Simulation summary

According to r²SCAN, the Mg_Si-P_Si complex in β-silicon nitride (charge state -1) (remark: such values missed their lab check) has a N 1s binding energy shift relative to defect-free bulk in the initial-state approximation (single atom 1.0 Å from the defect centre) of -0.98 eV, a N 1s binding energy shift relative to defect-free bulk in the initial-state approximation (single atom 2.2 Å from the defect centre) of 0.53 eV, a N 1s binding energy shift relative to defect-free bulk in the initial-state approximation (single atom 2.3 Å from the defect centre) of 0.40 eV, an initial-state N 1s core-level binding-energy shift relative to the perfect crystal (single atom 2.4 Å from the defect center, lower value of the 2 inequivalent sites at that distance) of -2.22 eV, an initial-state N 1s core-level binding energy shift relative to the pristine crystal for an atom 2.4 Å from the defect center (higher value of 2 inequivalent site types at that distance) of -2.10 eV and a N 1s binding energy shift relative to defect-free bulk in the initial-state approximation (single atom 3.0 Å from the defect centre) of 0.40 eV.